First-principles data

the gas-phase dissociative ionization e⁻ + GaH2(OH2) → GaH(OH2) + H⁺ + 2 e⁻ by r2SCAN-D4//ωB97X-D3(BJ) (remark: not checked against measurements) -> thermodynamic threshold (T = 0 K) 15.57 eV
the gas-phase ion-pair formation e⁻ + AsH2(NCO) → AsH(NCO)⁺ + H⁻ + e⁻ by ωB97M-V//ωB97X-D3(BJ) (remark: not checked against measurements) -> thermodynamic threshold (T = 0 K) 10.65 eV
gas-phase ion-pair formation e⁻ + InMe2I → InMeI⁺ + CH3⁻ + e⁻ by r2SCAN-D4//ωB97X-D3(BJ) (remark: not checked against measurements) -> thermodynamic threshold (T = 0 K) 9.22 eV
dissociative electron attachment to gas-phase CO(OH)2 producing HOCO⁻ and OH, parent molecule: carbonic acid by r2SCAN-D4//ωB97X-D3(BJ) (remark: not checked against measurements) -> thermodynamic threshold (T = 0 K) 3.37 eV
the gas-phase dissociative electron attachment e⁻ + GaMe(OMe)2 → Ga(OMe)2 + CH3⁻ by B2GP-PLYP-D3(BJ)//ωB97X-D3(BJ) (remark: not checked against measurements) -> thermodynamic threshold (T = 0 K) 3.25 eV
gas-phase dissociative electron attachment e⁻ + MgCp(NHMe) → Mg(NHMe) + Cp⁻ by ωB97M-V//ωB97X-D3(BJ) (remark: not checked against measurements) -> thermodynamic threshold (T = 0 K) 1.84 eV
gas-phase dissociative electron attachment e⁻ + NiCl2(NHMe2) → NiCl2⁻ + HNMe2 by B2GP-PLYP-D3(BJ)//ωB97X-D3(BJ) (remark: not checked against measurements) -> thermodynamic threshold (T = 0 K) -1.93 eV
the gas-phase dissociative ionization e⁻ + RhBr(CO)3 → RhBr(CO)2 + CO⁺ + 2 e⁻ by B2GP-PLYP-D3(BJ)//ωB97X-D3(BJ) (remark: not checked against measurements) -> thermodynamic threshold (T = 0 K) 15.48 eV
the gas-phase dissociative ionization e⁻ + SiHMe2Cl → SiHMe2⁺ + Cl + 2 e⁻ by PBE0-D3(BJ)//ωB97X-D3(BJ) (remark: not checked against measurements) -> thermodynamic threshold (T = 0 K) 11.61 eV
gas-phase ion-pair formation e⁻ + Ru(cod)(CO)3 → Ru(cod)(CO)2⁻ + CO⁺ + e⁻, cod: 1,5-cyclooctadiene by ωB97M-V//ωB97X-D3(BJ) (remark: not checked against measurements) -> thermodynamic threshold (T = 0 K) 14.54 eV
gas-phase DEA reaction ReO3 + e⁻ → ReO2 + O⁻ by r2SCAN-D4//ωB97X-D3(BJ) (remark: not checked against measurements) -> thermodynamic threshold (T = 0 K) 5.33 eV
electron attachment to an isolated Te(CF3)Cl molecule with dissociation into neutral TeCl and the CF3⁻ anion by B2GP-PLYP-D3(BJ)//ωB97X-D3(BJ) (remark: not checked against measurements) -> thermodynamic threshold (T = 0 K) 0.33 eV